Compound  Space group  Theory  Remark  Energy of formation [eV/atom]
NbVAu8Ag2  #123  r2SCAN-L  doubtful: it includes the strain energy of another functional's geometry  -0.01
Ir5Al6  #71  LDA  doubtful: it includes the strain energy of another functional's geometry  -0.91
CaZrTeO6  #149  BEEF-vdW  -  -2.38
Ti3TaCoAl5  #99  PET-OMat-S (machine-learned potential)  -  -0.41
Pt3Pb3STe5  Cm  PET-OMat-S (machine-learned potential)  -  -0.24
Mg3CdZn2S6  #8  HSE06  doubtful: it includes the strain energy of another functional's geometry  -1.20
LaPtSbO6  P-31m  PBEsol  -  -1.83
FeCo3Pt  #11  MACE-MPA-0 (machine-learned potential)  -  -0.04
TiCoPtAl  #93  MS-PBEl  -  -0.74
Mn5Co  #189  r2SCAN  doubtful: a missing or small moment may come from starting with too little spin, or none  0.46
Rb2MoBr5I  #107  PBEsol  -  -1.22
In5Ga3Sb4As4  #160  PET-MAD-S 1.6 (machine-learned potential)  -  -0.27
TiV3W8  #115  LDA  doubtful: it includes the strain energy of another functional's geometry  0.38
Ag9Al5Zn  #146  HSE06  -  0.01
MnPdSeS3  #8  rSCAN  doubtful: it includes the strain energy of another functional's geometry  -0.48
Fe5Pt4Pd  #47  AM05  doubtful: it includes the strain energy of another functional's geometry  -0.17